ScZrPdAu in Pmm2 | r2SCAN | states at the Fermi level per eV per atom of its element (Sc 3d) 0.77 | states at the Fermi level per eV per atom of its element (Zr 4d) 1.10 | states at the Fermi level per eV per atom of its element (Pd 4d) 0.21 | states at the Fermi level per eV per atom of its element (Au 5d) 0.10
TaFe2Pt in I-4m2 | r2SCAN | states at the Fermi level per eV per atom of its element (Ta 5d) 0.52 | states at the Fermi level per eV per atom of its element (Fe 3d) 0.83 | states at the Fermi level per eV per atom of its element (Pt 5d) 0.16
Al2Os2GdB in P4/mmm | r2SCAN | states at the Fermi level per eV per atom of its element (Gd 5d) 0.44 | states at the Fermi level per eV per atom of its element (Gd 4f) 0.039 | states at the Fermi level per eV per atom of its element (Os 5d) 0.50 | states at the Fermi level per eV per atom of its element (Al 3p) 0.19 | states at the Fermi level per eV per atom of its element (B 2p) 0.050
PtRh3 in Pm-3m | r2SCAN | states at the Fermi level per eV per atom of its element (Rh 4d) 1.54 | states at the Fermi level per eV per atom of its element (Pt 5d) 1.06
Cd4Pd13Ce6 in Im-3m | r2SCAN | states at the Fermi level per eV per atom of its element (Ce 5d) 0.47 | states at the Fermi level per eV per atom of its element (Ce 4f) 0.57 | states at the Fermi level per eV per atom of its element (Pd 4d) 0.077 | states at the Fermi level per eV per atom of its element (Cd 4d) 0.005
InTi3O in Pm-3m | r2SCAN | states at the Fermi level per eV per atom of its element (Ti 3d) 0.93 | states at the Fermi level per eV per atom of its element (In 5s) 0.015 | states at the Fermi level per eV per atom of its element (In 5p) 0.14 | states at the Fermi level per eV per atom of its element (O 2p) 0.056
Al3Ni7 in C2/m | r2SCAN | states at the Fermi level per eV per atom of its element (Ni 3d) 0.66 | states at the Fermi level per eV per atom of its element (Al 3p) 0.17
TiPt12Zn3 in P4/mmm | r2SCAN | states at the Fermi level per eV per atom of its element (Ti 3d) 0.39 | states at the Fermi level per eV per atom of its element (Pt 5d) 0.81 | states at the Fermi level per eV per atom of its element (Zn 3d) 0.014
PtPd2Fe in P4/mmm | r2SCAN | states at the Fermi level per eV per atom of its element (Fe 3d) 0.48 | states at the Fermi level per eV per atom of its element (Pd 4d) 0.56 | states at the Fermi level per eV per atom of its element (Pt 5d) 0.56
ordered BaIn0.5Ga1.5Ge2 in P-4m2 | r2SCAN | states at the Fermi level per eV per atom of its element (Ba 5d) 0.28 | states at the Fermi level per eV per atom of its element (In 5s) 0.14 | states at the Fermi level per eV per atom of its element (In 5p) 0.28 | states at the Fermi level per eV per atom of its element (Ga 4s) 0.083 | states at the Fermi level per eV per atom of its element (Ga 4p) 0.21 | states at the Fermi level per eV per atom of its element (Ge 4s) 0.051
ZnAgLa3 in Cmcm | r2SCAN | states at the Fermi level per eV per atom of its element (La 5d) 1.17 | states at the Fermi level per eV per atom of its element (La 4f) 0.10 | states at the Fermi level per eV per atom of its element (Ag 4d) 0.10 | states at the Fermi level per eV per atom of its element (Zn 3d) 0.014
AlPt3Pd12 in P4/mmm | r2SCAN | states at the Fermi level per eV per atom of its element (Pd 4d) 1.36 | states at the Fermi level per eV per atom of its element (Pt 5d) 1.65 | states at the Fermi level per eV per atom of its element (Al 3p) 0.15
Zn2Ag8Sc in C2/m | r2SCAN | states at the Fermi level per eV per atom of its element (Sc 3d) 0.78 | states at the Fermi level per eV per atom of its element (Ag 4d) 0.035 | states at the Fermi level per eV per atom of its element (Zn 3d) 0.004
Sc4AgZn3 in P4/mmm | r2SCAN | states at the Fermi level per eV per atom of its element (Sc 3d) 1.10 | states at the Fermi level per eV per atom of its element (Ag 4d) 0.058 | states at the Fermi level per eV per atom of its element (Zn 3d) 0.020
GaYGe in I4_1md | r2SCAN | states at the Fermi level per eV per atom of its element (Y 4d) 0.35 | states at the Fermi level per eV per atom of its element (Ga 4s) 0.087 | states at the Fermi level per eV per atom of its element (Ga 4p) 0.11 | states at the Fermi level per eV per atom of its element (Ge 4s) 0.075 | states at the Fermi level per eV per atom of its element (Ge 4p) 0.091
Ga3Zn5Ca2 in Ibam | r2SCAN | states at the Fermi level per eV per atom of its element (Ca 3d) 0.40 | states at the Fermi level per eV per atom of its element (Zn 3d) 0.012 | states at the Fermi level per eV per atom of its element (Ga 4s) 0.033 | states at the Fermi level per eV per atom of its element (Ga 4p) 0.54
In5Co2Y in Immm | r2SCAN | states at the Fermi level per eV per atom of its element (Y 4d) 0.33 | states at the Fermi level per eV per atom of its element (Co 3d) 0.87 | states at the Fermi level per eV per atom of its element (In 5s) 0.040 | states at the Fermi level per eV per atom of its element (In 5p) 0.26
Sn6Rh4La in I-42m | r2SCAN | states at the Fermi level per eV per atom of its element (La 5d) 0.39 | states at the Fermi level per eV per atom of its element (La 4f) 0.064 | states at the Fermi level per eV per atom of its element (Rh 4d) 0.38 | states at the Fermi level per eV per atom of its element (Sn 5s) 0.031 | states at the Fermi level per eV per atom of its element (Sn 5p) 0.24
tetragonal SnCu3S4 | r2SCAN | states at the Fermi level per eV per atom of its element (Cu 3d) 0.60 | states at the Fermi level per eV per atom of its element (Sn 5s) 0.012 | states at the Fermi level per eV per atom of its element (Sn 5p) 0.042 | states at the Fermi level per eV per atom of its element (S 3p) 0.47
SnAlBa in P6_3/mmc | r2SCAN | states at the Fermi level per eV per atom of its element (Ba 5d) 0.87 | states at the Fermi level per eV per atom of its element (Al 3p) 0.40 | states at the Fermi level per eV per atom of its element (Sn 5s) 0.018 | states at the Fermi level per eV per atom of its element (Sn 5p) 0.24
Ga2Y in I4_1/amd | r2SCAN | states at the Fermi level per eV per atom of its element (Y 4d) 0.77 | states at the Fermi level per eV per atom of its element (Ga 4s) 0.013 | states at the Fermi level per eV per atom of its element (Ga 4p) 0.24
La2AuGa7 in P4mm | r2SCAN | states at the Fermi level per eV per atom of its element (La 5d) 0.33 | states at the Fermi level per eV per atom of its element (La 4f) 0.12 | states at the Fermi level per eV per atom of its element (Au 5d) 0.067 | states at the Fermi level per eV per atom of its element (Ga 4s) 0.053 | states at the Fermi level per eV per atom of its element (Ga 4p) 0.18
GaIr5Nb4 in Pmmm | r2SCAN | states at the Fermi level per eV per atom of its element (Nb 4d) 0.92 | states at the Fermi level per eV per atom of its element (Ir 5d) 0.40 | states at the Fermi level per eV per atom of its element (Ga 4s) 0.023 | states at the Fermi level per eV per atom of its element (Ga 4p) 0.22
B2 PdMg | r2SCAN | states at the Fermi level per eV per atom of its element (Pd 4d) 0.22
Ti4Pd3Pt in Pmmm | r2SCAN | states at the Fermi level per eV per atom of its element (Ti 3d) 1.68 | states at the Fermi level per eV per atom of its element (Pd 4d) 0.33 | states at the Fermi level per eV per atom of its element (Pt 5d) 0.31
Zn7Au in Fm-3m | r2SCAN | states at the Fermi level per eV per atom of its element (Au 5d) 0.10 | states at the Fermi level per eV per atom of its element (Zn 3d) 0.010
SnLa3Ge in Fmmm | r2SCAN | states at the Fermi level per eV per atom of its element (La 5d) 0.28 | states at the Fermi level per eV per atom of its element (La 4f) 0.038 | states at the Fermi level per eV per atom of its element (Sn 5s) 0.005 | states at the Fermi level per eV per atom of its element (Sn 5p) 0.075 | states at the Fermi level per eV per atom of its element (Ge 4s) 0.004 | states at the Fermi level per eV per atom of its element (Ge 4p) 0.12
AlCu3 in P6_3/mmc | r2SCAN | states at the Fermi level per eV per atom of its element (Cu 3d) 0.10 | states at the Fermi level per eV per atom of its element (Al 3p) 0.46
Au2CoSc5 in Pbam | r2SCAN | states at the Fermi level per eV per atom of its element (Sc 3d) 0.68 | states at the Fermi level per eV per atom of its element (Co 3d) 0.17 | states at the Fermi level per eV per atom of its element (Au 5d) 0.047
AuIr3La6 in P2_1/m | r2SCAN | states at the Fermi level per eV per atom of its element (La 5d) 0.66 | states at the Fermi level per eV per atom of its element (La 4f) 0.064 | states at the Fermi level per eV per atom of its element (Ir 5d) 0.11 | states at the Fermi level per eV per atom of its element (Au 5d) 0.040
Zn12Ca in I4/mmm | r2SCAN | states at the Fermi level per eV per atom of its element (Ca 3d) 0.55 | states at the Fermi level per eV per atom of its element (Zn 3d) 0.006
Fe2Si in P4/mmm | r2SCAN | states at the Fermi level per eV per atom of its element (Fe 3d) 0.63 | states at the Fermi level per eV per atom of its element (Si 3p) 0.077